[r2SCAN+rVV10] KBaSbS4 (P21/m): energy separation between the two highest valence bands = 0.14 eV
[HSE] rhombohedral TiN (R3m, No. 160): calculated E_gap = 0.00 eV [experiment: TiN (rock-salt (B1), Fm-3m): band gap 0 eV (a metal, no gap)]